Simulation summary

| formula | system | method | remark | result |
|---|---|---|---|---|
| bare tetragonal SrTiO3(001), SrO-ended | ordered monolayer of the thiol C18H38S (R-SH → RS* + H*, R = octadecyl, H* on a surface anion), packing density 4.95 molecules/nm², 3 per supercell | optB88-vdW on rev-vdW-DF2 geometries | this kind of calculation missed its lab check; such changes were mostly too negative; protons moved, so the layer isn't quite the equation's product | Φ_coated − Φ_uncoated (step in E_vac at zero band bending) 1.93 eV |
| clean NiAl(110) | ordered monolayer of the phosphonic acid C2H7O3P (R-PO(OH)2 → RPO3H* + ½ H2, R = ethyl), packing density 3.46 molecules/nm², 2 per supercell | optB88-vdW on rev-vdW-DF2 geometries | this kind of calculation missed its lab check; such changes were mostly too negative; noisy by about 0.05 eV | overlayer-induced change in work function ΔW -1.73 eV |
| bare AlN(10-10) | ordered monolayer of the phosphonic acid C18H39O3P (R-PO(OH)2 → RPO3H* + H*, R = octadecyl, H* on a surface anion), 3.24 molecules per nm², 1 per cell | optB88-vdW on rev-vdW-DF2 geometries | this kind of calculation missed its lab check; such changes were mostly too negative; protons moved, so the layer isn't quite the equation's product | Φ_coated − Φ_uncoated (step in E_vac at zero band bending) 0.71 eV |
| clean Ta(110) | ordered monolayer of the carboxylic acid C12H22O2 (R-COOH → RCOO* + ½ H2, R = undec-10-enyl), packing density 3.72 molecules/nm², 2 per supercell | optB88-vdW on rev-vdW-DF2 geometries | this kind of calculation missed its lab check; such changes were mostly too negative; noisy by about 0.05 eV; a carboxylate has bent over, and binds through its carbon too | overlayer-induced change in work function ΔW -1.06 eV |
| clean Ir(111) | ordered monolayer of the carboxylic acid C12H24O2 (R-COOH → RCOO* + ½ H2, R = undecyl), packing density 3.93 molecules/nm², 1 per supercell | optB88-vdW on rev-vdW-DF2 geometries | this kind of calculation missed its lab check; such changes were mostly too negative; noisy by about 0.05 eV | overlayer-induced change in work function ΔW -1.84 eV |
| clean Pt(111) | ordered monolayer of the carboxylic acid C7HF5O2 (R-COOH → RCOO* + ½ H2, R = pentafluorophenyl), packing density 4.28 molecules/nm², 2 per supercell | rev-vdW-DF2 | this kind of calculation missed its lab check; such changes were mostly too negative | overlayer-induced change in work function ΔW -0.37 eV |
| clean Al(111) | ordered monolayer of the amine C18H39N (R-NH2 → RNH2*, R = octadecyl), packing density 4.84 molecules/nm², 1 per supercell | rev-vdW-DF2 | this kind of calculation missed its lab check; such changes were mostly too negative; a thicker slab binds a little more weakly; its size may be too small, as electrons can leak through the layer | overlayer-induced change in work function ΔW -2.65 eV |
| hydroxylated rutile SnO2(110), with 4.7 terminal OH and 4.7 bridging OH per nm² | ordered monolayer of the aminosilane C8H21NSi (O-H* + R-SiMe2(NMe2) → O-SiMe2R* + HNMe2, R = butyl), packing density 2.33 molecules/nm², 1 per supercell | BEEF-vdW on rev-vdW-DF2 geometries | this kind of calculation missed its lab check; sensitive to the slab's thickness; such changes were mostly too negative | Φ_coated − Φ_uncoated (step in E_vac at zero band bending) -0.17 eV |
| 4H-SiC(0001), with one OH on each top Si atom | ordered monolayer of the silanetriol C12H12O3Si (O-H* + R-Si(OH)3 → O-Si(OH)2R* + H2O, R = biphenyl-4-yl), 4.88 molecules per nm², 2 per cell | rev-vdW-DF2 | this kind of calculation missed its lab check; on the hexagonally stacked one of this polytype's two terraces; such changes were mostly too negative; the silanes aren't cross-linked; the uncoated slab has two close forms, which differ in work function; a packing that reacted further is lower, so the layer may not last | Φ_coated − Φ_uncoated (step in E_vac at zero band bending) -0.59 eV |
| bare rutile TiO2(110) | ordered monolayer of the thiol C7H8S (R-SH → RS* + H*, R = benzyl, H* on a surface anion), packing density 2.61 molecules/nm², 1 per supercell | BEEF-vdW on rev-vdW-DF2 geometries | this kind of calculation missed its lab check; sensitive to the slab's thickness; such changes were mostly too negative | Φ_coated − Φ_uncoated (step in E_vac at zero band bending) -0.51 eV |
| bare rutile GeO2(110) | ordered monolayer of C6H6O (R-OH → RO* + H*, R = phenyl, H* on a surface anion), packing density 2.8 molecules/nm², 1 per supercell | rev-vdW-DF2 | this kind of calculation missed its lab check; sensitive to the slab's thickness; such changes were mostly too negative | Φ_coated − Φ_uncoated (step in E_vac at zero band bending) -1.16 eV |
| clean W(110) | ordered monolayer of C6H6O (R-OH → RO* + ½ H2, R = phenyl), packing density 4.04 molecules/nm², 2 per supercell | rev-vdW-DF2 | this kind of calculation missed its lab check; such changes were mostly too negative; a ring has leant over, and binds through its carbons | overlayer-induced change in work function ΔW -1.22 eV |
| clean RuO2(110) | ordered monolayer of the carboxylic acid C19H38O2 (R-COOH → RCOO* + H*, R = octadecyl, H* on a surface anion), packing density 5.1 molecules/nm², 2 per supercell | rev-vdW-DF2 | this kind of calculation missed its lab check; r2SCAN+rVV10's magnetism here may be an artefact; such changes were mostly too negative; not every molecule is bonded to the surface; protons moved, so the layer isn't quite the equation's product; without spin, though the layer may be magnetic | overlayer-induced change in work function ΔW -1.20 eV |
| clean Ru(10-10) | ordered monolayer of the phosphonic acid C8H19O3P (R-PO(OH)2 → RPO3H* + ½ H2, R = octyl), packing density 3.49 molecules/nm², 2 per supercell | BEEF-vdW on rev-vdW-DF2 geometries | this kind of calculation missed its lab check; such changes were mostly too negative | overlayer-induced change in work function ΔW -1.09 eV |
| clean Ni(111) | ordered monolayer of the amine C10H6F17N (R-NH2 → RNH2*, R = 1H,1H,2H,2H-perfluorodecyl), packing density 2.75 molecules/nm², 1 per supercell | BEEF-vdW on rev-vdW-DF2 geometries | this kind of calculation missed its lab check; such changes were mostly too negative | overlayer-induced change in work function ΔW -1.09 eV |
| clean RuAl(110) | ordered monolayer of the carboxylic acid C11H5F17O2 (R-COOH → RCOO* + ½ H2, R = 1H,1H,2H,2H-perfluorodecyl), packing density 3.19 molecules/nm², 2 per supercell | BEEF-vdW on rev-vdW-DF2 geometries | this kind of calculation missed its lab check; r2SCAN+rVV10's magnetism here may be an artefact; such changes were mostly too negative | overlayer-induced change in work function ΔW 1.05 eV |
| clean Au(111) | ordered monolayer of the phosphonic acid C11H26NO3P (R-PO(OH)2 → RPO3H* + ½ H2, R = 11-aminoundecyl), packing density 3.43 molecules/nm², 1 per supercell | r²SCAN+rVV10 on rev-vdW-DF2 geometries | this kind of calculation missed its lab check; such changes were mostly too negative; without the herringbone reconstruction | overlayer-induced change in work function ΔW -1.05 eV |
| bare Rh(111) | ordered monolayer of the phosphonic acid C6H2F5O3P (R-PO(OH)2 → RPO3H* + ½ H2, R = pentafluorophenyl), 3.22 molecules per nm², 2 per cell | optB88-vdW on rev-vdW-DF2 geometries | this kind of calculation missed its lab check; such changes were mostly too negative; noisy by about 0.05 eV | overlayer-induced change in work function ΔW -0.40 eV |
| clean GaN(10-10) | ordered monolayer of the phosphonic acid C12H24F3O3P (R-PO(OH)2 → RPO3H* + H*, R = 12,12,12-trifluorododecyl, H* on a surface anion), packing density 3.04 molecules/nm², 1 per supercell | optB88-vdW on rev-vdW-DF2 geometries | this kind of calculation missed its lab check; such changes were mostly too negative; protons moved, so the layer isn't quite the equation's product | Φ_coated − Φ_uncoated (step in E_vac at zero band bending) 1.14 eV |
| clean h-La2O3(0001) surface | ordered monolayer of the carboxylic acid C7H6O2 (R-COOH → RCOO* + H*, R = phenyl, H* on a surface anion), packing density 3.74 molecules/nm², 2 per supercell | optB88-vdW on rev-vdW-DF2 geometries | this kind of calculation missed its lab check; such changes were mostly too negative; includes a rearrangement of the surface | Φ_coated − Φ_uncoated (step in E_vac at zero band bending) -1.27 eV |
| α-quartz SiO2(0001) with 9.7 geminal silanols per nm² | ordered monolayer of the aminosilane C10H12F5NSi (O-H* + R-SiMe2(NMe2) → O-SiMe2R* + HNMe2, R = pentafluorophenyl), 2.44 molecules per nm², 2 per cell | r²SCAN+rVV10 on rev-vdW-DF2 geometries | this kind of calculation missed its lab check; such changes were mostly too negative | Φ_coated − Φ_uncoated (step in E_vac at zero band bending) -0.11 eV |
| pristine Ta-terminated θ-TaN (0001) surface | ordered monolayer of the thiol C8H18S (R-SH → RS* + ½ H2, R = octyl), packing density 3.84 molecules/nm², 2 per supercell | r²SCAN+rVV10 on rev-vdW-DF2 geometries | this kind of calculation missed its lab check; such changes were mostly too negative | overlayer-induced change in work function ΔW -2.06 eV |
| clean Cu2O(111) | ordered monolayer of the carboxylic acid C7HF5O2 (R-COOH → RCOO* + H*, R = pentafluorophenyl, H* on a surface anion), packing density 3.23 molecules/nm², 2 per supercell | optB88-vdW on rev-vdW-DF2 geometries | this kind of calculation missed its lab check; such changes were mostly too negative; a non-stoichiometric surface may be more stable; includes a rearrangement of the surface | Φ_coated − Φ_uncoated (step in E_vac at zero band bending) 0.70 eV |
| clean TiN(100) | ordered monolayer of the carboxylic acid C7H5F9O2 (R-COOH → RCOO* + ½ H2, R = 1H,1H,2H,2H-perfluorohexyl), packing density 3.74 molecules/nm², 2 per supercell | rev-vdW-DF2 | this kind of calculation missed its lab check; such changes were mostly too negative | overlayer-induced change in work function ΔW 2.15 eV |